Calculated properties

Formula, Space group, System, Theory, Remark, Result
Ca2FeCo3Si2P2, C2, -1.2% biaxial strain in the (001) plane, PET-MAD-S 1.6 (machine-learned potential), -, E_strained − E_unstrained 3.526 meV per atom; mean in-plane normal stress in the tension-positive convention -3.390 GPa
InAl3Sb4, P3m1, +2% biaxial strain in the (11-20) plane, PBEsol, -, E_strained − E_unstrained 7.625 meV per atom; mean in-plane normal stress in the tension-positive convention 1.979 GPa
Cs3PS3, R3m, -1.5% uniaxial strain along [1-100], PBEsol, -, E_strained − E_unstrained 0.358 meV per atom; applied uniaxial stress (σ > 0 for tension) -0.237 GPa
ordered ZnS0.5Te0.5, P-4m2, -1.6% uniaxial strain along [001], Stillinger-Weber (force field), -, E_strained − E_unstrained 1.222 meV per atom; applied uniaxial stress (σ > 0 for tension) -1.004 GPa
AgTlSe, Pnma, -2.4% biaxial strain in the (010) plane, PET-OMAD-S (machine-learned potential), -, E_strained − E_unstrained 3.652 meV per atom; mean in-plane normal stress in the tension-positive convention -1.002 GPa
ordered Cs1.5Rb0.5Te, P-4m2, -0.75% biaxial strain in the (001) plane, vdW-DF3-opt1, -, E_strained − E_unstrained 0.363 meV per atom; mean in-plane normal stress in the tension-positive convention -0.141 GPa
ordered Ge0.25Si0.75, P-6m2, -1% biaxial strain in the (0001) plane, LDA, -, E_strained − E_unstrained 2.891 meV per atom; mean in-plane normal stress in the tension-positive convention -2.304 GPa
ordered Ba0.8Sr0.2Te, R-3m, +3.6% uniaxial strain along [0001], rev-vdW-DF2, -, E_strained − E_unstrained 6.158 meV per atom; applied uniaxial stress (σ > 0 for tension) 1.345 GPa
ordered Sn0.125Ge0.125Si0.75, Pmm2, +3% shear strain between [010] and [001], r2SCAN, -, E_strained − E_unstrained 4.299 meV per atom; stress in shear 2.083 GPa
Mg2STe, R3m, "+4.5% biaxial strain in the (0001) plane, other dimensions held", PET-MAD-S 1.6 (machine-learned potential), -, E_strained − E_unstrained 33.07 meV per atom; mean in-plane normal stress in the tension-positive convention 3.807 GPa
CuBC4N4, P-43m, "-2.4% biaxial strain in the (001) plane, other dimensions held", PET-MAD-S 1.6 (machine-learned potential), -, E_strained − E_unstrained 7.713 meV per atom; mean in-plane normal stress in the tension-positive convention -3.466 GPa
Ta2Co, I4/mcm, "+2% biaxial strain in the (110) plane, other dimensions held", PET-OMAD-S (machine-learned potential), -, E_strained − E_unstrained 15.87 meV per atom; mean in-plane normal stress in the tension-positive convention 8.175 GPa
B4 MgSe, -, +3.6% biaxial strain in the (11-20) plane, r2SCAN-L, -, E_strained − E_unstrained 16.64 meV per atom; mean in-plane normal stress in the tension-positive convention 2.870 GPa
ScSbSe3, P21/m, +1% uniaxial strain along [100], PET-OMAD-S+D3(BJ) (machine-learned potential), -, E_strained − E_unstrained 0.465 meV per atom; applied uniaxial stress (σ > 0 for tension) 0.611 GPa
ordered Ba0.5Sr1.5MgAs2, Cm, +1.5% uniaxial strain along [001], r2SCAN, -, E_strained − E_unstrained 0.968 meV per atom; applied uniaxial stress (σ > 0 for tension) 0.694 GPa
SnSi2, P3m1, +3.6% biaxial strain in the (0001) plane, PBEsol, -, E_strained − E_unstrained 26.77 meV per atom; mean in-plane normal stress in the tension-positive convention 4.774 GPa
LuAgSSe, R-3m, "+3% biaxial strain in the (11-20) plane, other dimensions held", PET-MAD-S 1.6 (machine-learned potential), -, E_strained − E_unstrained 17.41 meV per atom; mean in-plane normal stress in the tension-positive convention 3.887 GPa
Cs2VI3F, Immm, "+3% uniaxial strain along [010], other dimensions held", PET-OMat-S (machine-learned potential), -, E_strained − E_unstrained 3.545 meV per atom; applied uniaxial stress (σ > 0 for tension) 0.928 GPa
ordered In0.25Ga0.75As0.25Sb0.75, R3m, "-4.5% biaxial strain in the (0001) plane, other dimensions held", PET-OMat-S (machine-learned potential), -, E_strained − E_unstrained 43.90 meV per atom; mean in-plane normal stress in the tension-positive convention -5.703 GPa
MgY2F8, C2/m, -1.5% uniaxial strain along [010], LDA, -, E_strained − E_unstrained 1.791 meV per atom; applied uniaxial stress (σ > 0 for tension) -3.079 GPa
ordered Hg0.25Zn0.75S0.5Se0.5, Pm, +3% uniaxial strain along [100], Stillinger-Weber (force field), -, E_strained − E_unstrained 6.020 meV per atom; applied uniaxial stress (σ > 0 for tension) 2.887 GPa
Ga4AlP2As3, R3m, "+3% biaxial strain in the (0001) plane, other dimensions held", r2SCAN, -, E_strained − E_unstrained 22.76 meV per atom; mean in-plane normal stress in the tension-positive convention 5.207 GPa
LiNbO3-type ZnTiO3, -, "+3% biaxial strain in the (0001) plane, other dimensions held", MACE-MPA-0 (machine-learned potential), -, E_strained − E_unstrained 25.21 meV per atom; mean in-plane normal stress in the tension-positive convention 11.81 GPa
ordered In0.6Ga0.4As0.8Sb0.2, R3m, "+2% biaxial strain in the (0001) plane, other dimensions held", r2SCAN+D3(BJ)-ATM, -, E_strained − E_unstrained 9.078 meV per atom; mean in-plane normal stress in the tension-positive convention 2.559 GPa
SiC, P42/mnm, -2% uniaxial strain along [100], r2SCAN, -, E_strained − E_unstrained 4.685 meV per atom; applied uniaxial stress (σ > 0 for tension) -6.853 GPa
rhombohedral perovskite KNbO3, -, +1% biaxial strain in the (0001) plane, LAK, -, E_strained − E_unstrained 1.872 meV per atom; mean in-plane normal stress in the tension-positive convention 2.579 GPa
Cu3Ti-type Cu3Sn, -, "+1.6% biaxial strain in the (001) plane, other dimensions held", SevenNet-l3i5 (machine-learned potential), -, E_strained − E_unstrained 5.352 meV per atom; mean in-plane normal stress in the tension-positive convention 3.567 GPa
ordered CdS0.2Te0.8, I-4, +1.12% shear strain between [001] and [110], r2SCAN, -, E_strained − E_unstrained 0.269 meV per atom; stress in shear 0.233 GPa
CdI2-type HfSe2, -, "+1% uniaxial strain along [0001], other dimensions held", SCAN+rVV10, "doubtful: the pseudopotential, basis or grid may have caused an error", E_strained − E_unstrained -0.167 meV per atom; applied uniaxial stress (σ > 0 for tension) 0.282 GPa
ordered Mg0.25Hg0.75S, P3m1, +4.5% shear strain between [1-100] and [0001], r2SCAN+D3(BJ), -, E_strained − E_unstrained 1.993 meV per atom; stress in shear 0.573 GPa
MgZnO2, I41/amd, -1.6% uniaxial strain along [001], PET-MAD-S 1.6 (machine-learned potential), -, E_strained − E_unstrained 1.400 meV per atom; applied uniaxial stress (σ > 0 for tension) -3.049 GPa
Ti4ZrN4, I4/m, -4.5% biaxial strain in the (001) plane, HSE06, -, E_strained − E_unstrained 74.81 meV per atom; mean in-plane normal stress in the tension-positive convention -25.12 GPa